{"compound": "Dy2O3 (dysprosium oxide)", "space_group": "R-3c", "method": "r2SCAN", "mean surface energy of the equilibrium shape [J/m²]": 1.35, "share of the equilibrium shape on its main form of face [%]": 54, "flatness of the equilibrium shape": 1, "elongation of the equilibrium shape": 1.04, "sphericity of the equilibrium shape": 0.93, "formation energy of a 5 nm particle [eV per atom]": -3.705}
{"compound": "hafnium aluminum carbide Hf3AlC", "space_group": "Pm-3m", "method": "r2SCAN", "mean surface energy of the equilibrium shape [J/m²]": 2.02, "share of the equilibrium shape on its main form of face [%]": 57, "flatness of the equilibrium shape": 1, "elongation of the equilibrium shape": 1, "sphericity of the equilibrium shape": 0.93, "formation energy of a 5 nm particle [eV per atom]": -0.258}
{"compound": "Ba11Hf5S23", "space_group": "P-1", "method": "r2SCAN+rVV10", "mean surface energy of the equilibrium shape [J/m²]": 0.39, "share of the equilibrium shape on its main form of face [%]": 59}
{"compound": "Sr2MgSb2", "space_group": "P42/mcm", "method": "r2SCAN+rVV10", "mean surface energy of the equilibrium shape [J/m²]": 0.52, "share of the equilibrium shape on its main form of face [%]": 65, "flatness of the equilibrium shape": 1, "elongation of the equilibrium shape": 1.41, "sphericity of the equilibrium shape": 0.87, "formation energy of a 5 nm particle [eV per atom]": -0.904}
{"compound": "KNb3O8", "space_group": "Cmcm", "method": "r2SCAN", "mean surface energy of the equilibrium shape [J/m²]": 0.46, "share of the equilibrium shape on its main form of face [%]": 54, "flatness of the equilibrium shape": 3.02, "elongation of the equilibrium shape": 1.06, "sphericity of the equilibrium shape": 0.76, "formation energy of a 5 nm particle [eV per atom]": -2.784}
{"compound": "Cd2GeI4Cl2", "space_group": "P-3m1", "method": "r2SCAN+rVV10", "remark": "with most of the surface rearranged", "mean surface energy of the equilibrium shape [J/m²]": 0.18, "share of the equilibrium shape on its main form of face [%]": 33, "flatness of the equilibrium shape": 1.85, "elongation of the equilibrium shape": 1, "sphericity of the equilibrium shape": 0.88, "formation energy of a 5 nm particle [eV per atom]": -0.736}
{"compound": "InSn2Sb", "space_group": "R3m", "method": "r2SCAN+rVV10", "mean surface energy of the equilibrium shape [J/m²]": 0.69, "flatness of the equilibrium shape": 1, "elongation of the equilibrium shape": 1.05, "sphericity of the equilibrium shape": 0.97, "formation energy of a 5 nm particle [eV per atom]": 0.109}
{"compound": "copper vanadium molybdenum sulfide CuVMoS4", "space_group": "P21/c", "method": "r2SCAN", "remark": "with most of the surface rearranged", "mean surface energy of the equilibrium shape [J/m²]": 0.86, "share of the equilibrium shape on its main form of face [%]": 35, "flatness of the equilibrium shape": 1.78, "elongation of the equilibrium shape": 1.03, "sphericity of the equilibrium shape": 0.88, "formation energy of a 5 nm particle [eV per atom]": -0.765}